Calculated properties

## MgSc$_{2}$CSn (space group P4/mmm)
HSE06 results
calculated E$_{gap}$: 0.0 eV

## Al$_{4}$BAs$_{5}$ (space group R3m)
DD-PBE0 results
calculated E$_{gap}$: 1.0 eV

## 2H-WS$_{2}$ (space group P6$_{3}$/mmc), +1% biaxial strain in the (0001) plane
r2SCAN+D3(BJ) results
calculated E$_{gap}$: 1.1 eV
experiment: unstrained WS2 (P63/mmc): band gap = 1.35 eV (indirect)

## In$_{4}$AlAsSb$_{4}$ (space group R3m)
rMS-RPBEl results
calculated E$_{gap}$: 0.0 eV

## GaAl$_{4}$Sb$_{5}$ (space group R3m)
SCAN0 results
calculated E$_{gap}$: 2.0 eV
experiment: Al0.8Ga0.2Sb (alloy, F-43m): band gap = 1.49 eV (300 K, cast ingot, p-type 8.6e17 to 2.8e18 cm-3, optical)

## Ba$_{2}$HfSe$_{4}$ (space group I4/mmm)
HSE06 results
calculated E$_{gap}$: 1.2 eV

## Ru$_{3}$NiSi$_{2}$ (space group P$\bar{4}$m2)
HSE06 results
calculated E$_{gap}$: 0.0 eV

## TaRh$_{2}$ (space group Cmmm), -1.6% biaxial strain in the (001) plane
HSE06 results
calculated E$_{gap}$: 0.0 eV

## W$_{4}$S$_{3}$Se$_{5}$ (space group P3m1), +2.4% biaxial strain in the (0001) plane, other dimensions held
GFN1-xTB (tight binding) results
remark: doubtful: it relaxed to a cell whose proportions differ from the given one's by over 8%
calculated E$_{gap}$: 0.3 eV

## SrGa2P2 (space group P63/mmc), on the lattice of SrAl2P2
r2SCANh results
calculated E$_{gap}$: 0.9 eV

## BiLuO$_{3}$ (space group R3c)
HSE06 results
calculated E$_{gap}$: 4.3 eV

## K$_{2}$PbSnSb$_{2}$ (space group P3m1), on the lattice of K2PbSnAs2
LAK results
calculated E$_{gap}$: 0.7 eV

## PtNiSe$_{4}$ (space group C2/m), on the lattice of PtNiS4
SCAN+rVV10 results
calculated E$_{gap}$: 0.0 eV

## Sc$_{7}$GaN$_{8}$ (space group I4/mmm)
HSE06 results
calculated E$_{gap}$: 1.2 eV

## MnPt$_{2}$Ni$_{9}$ (space group P$\bar{3}$m1)
r2SCAN+rVV10 results
calculated E$_{gap}$: 0.0 eV

## rock salt ZnO (space group Fm$\bar{3}$m)
DD-RSH-CAM results
calculated E$_{gap}$: 3.7 eV
experiment: ZnO (P63mc): band gap = 3.3 eV (298 K)